DFT results

When an isolated system of one neutral scandium atom and one neutral antimony atom (lowest-energy electronic solution found, vs. two non-interacting atoms) is calculated with scalar-relativistic ωB97M-V (remark: not checked against measurements), the interaction energy (0.6 Å apart) is 1039.8 eV, the interaction energy (0.7 Å apart) is 609.1 eV, the interaction energy (0.8 Å apart) is 380.8 eV, the interaction energy (0.9 Å apart) is 250.5 eV, the interaction energy (1 Å apart) is 169.3 eV and the interaction energy (1.1 Å apart) is 115.2 eV.
When an isolated system of one neutral copper atom and one neutral lutetium atom (lowest-energy electronic solution found, vs. two non-interacting atoms) is calculated with scalar-relativistic PBE0 (remark: not checked against measurements), the interaction energy (0.8 Å apart) is 397.0 eV, the interaction energy (0.9 Å apart) is 231.3 eV, the interaction energy (1 Å apart) is 139.4 eV, the interaction energy (1.1 Å apart) is 85.40 eV, the interaction energy (1.2 Å apart) is 52.64 eV and the interaction energy (1.3 Å apart) is 32.55 eV.
We ran scalar-relativistic PBE0 on an isolated system of one neutral manganese atom and one neutral cadmium atom (lowest-energy electronic solution found, vs. two non-interacting atoms) (remark: not checked against measurements) and found that its interaction energy (0.7 Å apart) is 581.6 eV, its interaction energy (0.8 Å apart) is 346.2 eV, its interaction energy (0.9 Å apart) is 217.3 eV, its interaction energy (1 Å apart) is 141.8 eV, its interaction energy (1.1 Å apart) is 94.91 eV and its interaction energy (1.2 Å apart) is 64.22 eV.
When an isolated pair of neutral Fe and Hg atoms (lowest electronic state found, relative to the separate atoms) is calculated with scalar-relativistic MP2 (remark: not checked against measurements; less sure, as one determinant describes the pair poorly), the interaction energy (1.1 Å apart) is 112.3 eV, the interaction energy (1.4 Å apart) is 33.90 eV, the interaction energy (1.6 Å apart) is 14.57 eV, the interaction energy (2 Å apart) is 2.778 eV and the interaction energy (2.2 Å apart) is 1.220 eV.
When an isolated system of one neutral hydrogen atom and one neutral cesium atom (lowest-energy electronic solution found, vs. two non-interacting atoms) is calculated with scalar-relativistic CCSD(T) (remark: not checked against measurements; less sure, as one determinant describes the pair poorly), the interaction energy (0.3 Å apart) is 497.3 eV.
When an isolated system of one neutral strontium atom and one neutral silver atom (lowest-energy electronic solution found, vs. two non-interacting atoms) is calculated with scalar-relativistic PBE0 (remark: not checked against measurements), the interaction energy (0.3 Å apart) is 10620.0 eV, the interaction energy (0.35 Å apart) is 7235.7 eV, the interaction energy (0.4 Å apart) is 5115.2 eV, the interaction energy (0.45 Å apart) is 3596.6 eV, the interaction energy (0.5 Å apart) is 2603.7 eV and the interaction energy (0.6 Å apart) is 1479.5 eV.
We ran scalar-relativistic MP2 on an isolated pair of neutral Sc and Hf atoms (lowest electronic state found, relative to the separate atoms) (remark: not checked against measurements; lacks spin-orbit coupling, which matters here) and found that its interaction energy (1.1 Å apart) is 84.33 eV, its interaction energy (1.2 Å apart) is 53.94 eV, its interaction energy (1.3 Å apart) is 34.21 eV and its interaction energy (2.2 Å apart) is -0.269 eV.
When an isolated pair of neutral He and Ar atoms (lowest electronic state found, relative to the separate atoms) is calculated with scalar-relativistic r2SCAN (remark: this method missed its lab check on noble gases' repulsion below 80 eV), the interaction energy (2 Å apart) is 0.642 eV, the interaction energy (2.2 Å apart) is 0.299 eV, the interaction energy (2.4 Å apart) is 0.137 eV, the interaction energy (2.6 Å apart) is 0.062 eV and the interaction energy (2.8 Å apart) is 0.028 eV.
When an isolated system of one neutral fluorine atom and one neutral barium atom (lowest-energy electronic solution found, vs. two non-interacting atoms) is calculated with scalar-relativistic MP2 (remark: not checked against measurements), the interaction energy (0.5 Å apart) is 962.3 eV, the interaction energy (0.6 Å apart) is 557.5 eV, the interaction energy (0.7 Å apart) is 344.0 eV, the interaction energy (0.8 Å apart) is 210.7 eV, the interaction energy (0.9 Å apart) is 125.4 eV and the interaction energy (1 Å apart) is 73.84 eV.
When an isolated system of one neutral argon atom and one neutral antimony atom (lowest-energy electronic solution found, vs. two non-interacting atoms) is calculated with scalar-relativistic CCSD(T) (remark: not checked against measurements), the interaction energy (0.9 Å apart) is 238.3 eV, the interaction energy (1 Å apart) is 161.9 eV, the interaction energy (1.1 Å apart) is 112.2 eV, the interaction energy (1.2 Å apart) is 78.04 eV, the interaction energy (1.3 Å apart) is 54.10 eV and the interaction energy (1.4 Å apart) is 37.38 eV.
We ran scalar-relativistic LDA on an isolated system of one neutral palladium atom and one neutral iridium atom (lowest-energy electronic solution found, vs. two non-interacting atoms) (remark: not checked against measurements; lacks spin-orbit coupling, which matters here) and found that its interaction energy (1.1 Å apart) is 152.5 eV, its interaction energy (1.2 Å apart) is 94.02 eV, its interaction energy (1.3 Å apart) is 57.60 eV, its interaction energy (1.4 Å apart) is 34.26 eV, its interaction energy (1.5 Å apart) is 19.50 eV and its interaction energy (1.6 Å apart) is 10.22 eV.
When an isolated pair of neutral Zn and Mo atoms (lowest electronic state found, relative to the separate atoms) is calculated with scalar-relativistic r2SCAN (remark: not checked against measurements), the interaction energy (0.7 Å apart) is 580.6 eV, the interaction energy (0.8 Å apart) is 339.6 eV, the interaction energy (0.9 Å apart) is 209.2 eV, the interaction energy (1 Å apart) is 133.2 eV, the interaction energy (1.1 Å apart) is 85.98 eV and the interaction energy (1.2 Å apart) is 56.03 eV.
We ran scalar-relativistic r2SCAN on an isolated system of one neutral boron atom and one neutral carbon atom (lowest-energy electronic solution found, vs. two non-interacting atoms) (remark: not checked against measurements) and found that its interaction energy (0.6 Å apart) is 58.83 eV, its interaction energy (0.7 Å apart) is 35.84 eV, its interaction energy (0.8 Å apart) is 19.96 eV, its interaction energy (0.9 Å apart) is 9.522 eV, its interaction energy (1 Å apart) is 2.905 eV and its interaction energy (1.1 Å apart) is -1.094 eV.
We ran scalar-relativistic Hartree-Fock on an isolated Cl⁰–Cl⁰ atom pair (lowest-energy electronic solution found, vs. two non-interacting atoms) (remark: not checked against measurements) and found that its interaction energy (1 Å apart) is 80.94 eV, its interaction energy (1.1 Å apart) is 50.13 eV, its interaction energy (1.2 Å apart) is 30.44 eV, its interaction energy (1.3 Å apart) is 18.00 eV, its interaction energy (1.4 Å apart) is 10.18 eV and its interaction energy (1.5 Å apart) is 5.312 eV.
When an isolated pair of neutral N and Fe atoms (lowest electronic state found, relative to the separate atoms) is calculated with scalar-relativistic CCSD(T) (remark: not checked against measurements), the interaction energy (0.9 Å apart) is 29.02 eV, the interaction energy (1 Å apart) is 15.14 eV, the interaction energy (1.1 Å apart) is 7.066 eV, the interaction energy (1.2 Å apart) is 2.413 eV, the interaction energy (1.3 Å apart) is -0.022 eV and the interaction energy (1.4 Å apart) is -1.198 eV.
When an isolated system of one neutral gallium atom and one neutral rhenium atom (lowest-energy electronic solution found, vs. two non-interacting atoms) is calculated with scalar-relativistic PBE0 (remark: not checked against measurements; lacks spin-orbit coupling, which matters here), the interaction energy (1.6 Å apart) is 10.97 eV, the interaction energy (1.8 Å apart) is 3.210 eV, the interaction energy (2 Å apart) is 0.077 eV and the interaction energy (2.2 Å apart) is -0.917 eV.
When an isolated system of one neutral cobalt atom and one neutral strontium atom (lowest-energy electronic solution found, vs. two non-interacting atoms) is calculated with scalar-relativistic r2SCAN (remark: not checked against measurements), the interaction energy (0.6 Å apart) is 929.7 eV, the interaction energy (0.7 Å apart) is 533.1 eV and the interaction energy (0.8 Å apart) is 297.6 eV.
When an isolated system of one neutral lanthanum atom and one neutral mercury atom (lowest-energy electronic solution found, vs. two non-interacting atoms) is calculated with scalar-relativistic LDA (remark: not checked against measurements), the interaction energy (0.9 Å apart) is 564.3 eV, the interaction energy (1 Å apart) is 352.2 eV, the interaction energy (1.1 Å apart) is 222.7 eV, the interaction energy (1.2 Å apart) is 143.4 eV, the interaction energy (1.3 Å apart) is 93.93 eV and the interaction energy (1.4 Å apart) is 62.45 eV.
We ran scalar-relativistic PBE0 on an isolated system of one neutral cadmium atom and one neutral indium atom (lowest-energy electronic solution found, vs. two non-interacting atoms) (remark: not checked against measurements) and found that its interaction energy (1.4 Å apart) is 49.54 eV, its interaction energy (1.5 Å apart) is 32.70 eV, its interaction energy (1.6 Å apart) is 21.69 eV, its interaction energy (1.8 Å apart) is 9.513 eV, its interaction energy (2 Å apart) is 4.091 eV and its interaction energy (2.2 Å apart) is 1.605 eV.
We ran scalar-relativistic PBE0 on an isolated pair of neutral Ge and Se atoms (lowest electronic state found, relative to the separate atoms) (remark: not checked against measurements) and found that its interaction energy (0.25 Å apart) is 11005.3 eV, its interaction energy (0.3 Å apart) is 7170.6 eV, its interaction energy (0.35 Å apart) is 4751.7 eV, its interaction energy (0.4 Å apart) is 3303.3 eV, its interaction energy (0.45 Å apart) is 2370.8 eV and its interaction energy (0.5 Å apart) is 1723.1 eV.
When an isolated pair of neutral Sn and Cs atoms (lowest electronic state found, relative to the separate atoms) is calculated with scalar-relativistic CCSD(T) (remark: not checked against measurements), the interaction energy (2.8 Å apart) is -0.389 eV and the interaction energy (3 Å apart) is -1.000 eV.
When an isolated pair of neutral Fe and Sb atoms (lowest electronic state found, relative to the separate atoms) is calculated with scalar-relativistic LDA (remark: not checked against measurements), the interaction energy (0.3 Å apart) is 8329.2 eV, the interaction energy (0.35 Å apart) is 5619.4 eV, the interaction energy (0.4 Å apart) is 3924.4 eV, the interaction energy (0.45 Å apart) is 2833.8 eV, the interaction energy (0.5 Å apart) is 2051.1 eV and the interaction energy (0.6 Å apart) is 1089.9 eV.
When an isolated pair of neutral Li and Tc atoms (lowest electronic state found, relative to the separate atoms) is calculated with scalar-relativistic LDA (remark: not checked against measurements), the interaction energy (0.1 Å apart) is 8801.7 eV, the interaction energy (0.125 Å apart) is 6069.6 eV, the interaction energy (0.15 Å apart) is 4390.2 eV, the interaction energy (0.2 Å apart) is 2563.7 eV, the interaction energy (0.25 Å apart) is 1663.5 eV and the interaction energy (0.3 Å apart) is 1138.6 eV.
We ran scalar-relativistic MP2 on an isolated system of one neutral magnesium atom and one neutral sulfur atom (lowest-energy electronic solution found, vs. two non-interacting atoms) (remark: not checked against measurements) and found that its interaction energy (0.9 Å apart) is 72.61 eV, its interaction energy (1 Å apart) is 49.26 eV, its interaction energy (1.1 Å apart) is 34.10 eV, its interaction energy (1.2 Å apart) is 23.50 eV, its interaction energy (1.3 Å apart) is 15.66 eV and its interaction energy (1.4 Å apart) is 9.780 eV.
When an isolated pair of neutral K and W atoms (lowest electronic state found, relative to the separate atoms) is calculated with scalar-relativistic MP2 (remark: not checked against measurements; lacks spin-orbit coupling, which matters here; less sure, as one determinant describes the pair poorly), the interaction energy (2.2 Å apart) is 1.315 eV, the interaction energy (2.4 Å apart) is 0.375 eV, the interaction energy (2.6 Å apart) is -0.208 eV and the interaction energy (2.8 Å apart) is -0.529 eV.
When an isolated pair of neutral Kr and Ru atoms (lowest electronic state found, relative to the separate atoms) is calculated with scalar-relativistic ωB97M-V (remark: not checked against measurements), the interaction energy (1.4 Å apart) is 33.32 eV, the interaction energy (1.5 Å apart) is 22.08 eV, the interaction energy (1.6 Å apart) is 14.61 eV, the interaction energy (1.8 Å apart) is 6.121 eV, the interaction energy (2 Å apart) is 2.496 eV and the interaction energy (2.2 Å apart) is 1.052 eV.
We ran scalar-relativistic Hartree-Fock on an isolated pair of neutral Li and V atoms (lowest electronic state found, relative to the separate atoms) (remark: not checked against measurements) and found that its interaction energy (0.3 Å apart) is 698.9 eV, its interaction energy (0.35 Å apart) is 479.5 eV, its interaction energy (0.4 Å apart) is 340.0 eV, its interaction energy (0.45 Å apart) is 248.9 eV, its interaction energy (0.5 Å apart) is 187.8 eV and its interaction energy (0.6 Å apart) is 114.8 eV.
When an isolated Pt⁰–Pt⁰ atom pair (lowest-energy electronic solution found, vs. two non-interacting atoms) is calculated with scalar-relativistic LDA (remark: not checked against measurements), the interaction energy (1 Å apart) is 324.6 eV and the interaction energy (1.1 Å apart) is 199.3 eV.
When an isolated system of one neutral helium atom and one neutral nickel atom (lowest-energy electronic solution found, vs. two non-interacting atoms) is calculated with scalar-relativistic CCSD(T) (remark: not checked against measurements), the interaction energy (1.4 Å apart) is 1.180 eV, the interaction energy (1.5 Å apart) is 0.999 eV, the interaction energy (1.6 Å apart) is 0.756 eV, the interaction energy (2.4 Å apart) is 0.239 eV, the interaction energy (2.6 Å apart) is 0.154 eV and the interaction energy (2.8 Å apart) is 0.088 eV.
When an isolated system of one neutral carbon atom and one neutral thallium atom (lowest-energy electronic solution found, vs. two non-interacting atoms) is calculated with scalar-relativistic Hartree-Fock (remark: not checked against measurements), the interaction energy (0.5 Å apart) is 794.4 eV, the interaction energy (0.6 Å apart) is 448.3 eV and the interaction energy (0.7 Å apart) is 259.8 eV.
When an isolated system of one neutral neon atom and one neutral yttrium atom (lowest-energy electronic solution found, vs. two non-interacting atoms) is calculated with scalar-relativistic PBE0 (remark: not checked against measurements), the interaction energy (1.1 Å apart) is 45.48 eV, the interaction energy (1.2 Å apart) is 30.78 eV, the interaction energy (1.3 Å apart) is 20.70 eV, the interaction energy (1.4 Å apart) is 13.78 eV, the interaction energy (1.5 Å apart) is 9.097 eV and the interaction energy (1.6 Å apart) is 5.985 eV.
When an isolated system of one neutral arsenic atom and one neutral iridium atom (lowest-energy electronic solution found, vs. two non-interacting atoms) is calculated with scalar-relativistic PBE0 (remark: not checked against measurements), the interaction energy (0.35 Å apart) is 8714.0 eV, the interaction energy (0.4 Å apart) is 5960.0 eV, the interaction energy (0.45 Å apart) is 4205.0 eV, the interaction energy (0.5 Å apart) is 3011.5 eV, the interaction energy (0.6 Å apart) is 1572.7 eV and the interaction energy (0.7 Å apart) is 874.3 eV.